Calculated properties

compound, symmetry, method, remark, formation energy from the elements [eV atom⁻¹]
KGeSb, "R3m, rhombohedral", SG4, -, -0.22
RbTaN2, "R-3m, rhombohedral", SevenNet-0 (machine-learned potential), -, -0.75
TaTi2W2Mo, "Amm2, orthorhombic", DFT (PBEsol), -, -0.06
CaMgLa2, "Pmm2, orthorhombic", HSE06 hybrid DFT, -, 0.02
SrCaPdGa, "Amm2, orthorhombic", rMS-RPBEl, doubtful: it includes the strain energy of another functional's geometry, -0.52
MgHgS2, I41/amd, DFT-LDA, doubtful: it includes the strain energy of another functional's geometry, -0.96
W3C2, "R-3c, rhombohedral", HSE06 hybrid DFT, -, 0.08
CaRhAl4Si2, "P4/mmm, tetragonal", PET-OMat-S (machine-learned potential), -, -0.53